Calculated properties

Q: What does revPBE+D3 give for RbKSeBr3Cl3 [R3m] (remark: doubtful: it includes the strain energy of another functional's geometry)?
A: The energy of mixing ΔE_mix (reference states: K2SeBr3Cl3 and Rb2SeBr3Cl3, both in space group R-3m) is 1.036 meV/atom.

Q: What does PBE+D3 give for rhombohedral RbK3Se2Br6Cl6 [R3m] (remark: doubtful: it includes the strain energy of another functional's geometry)?
A: The energy of mixing ΔE_mix (reference states: K2SeBr3Cl3 and Rb2SeBr3Cl3, both in space group R-3m) is 0.542 meV/atom.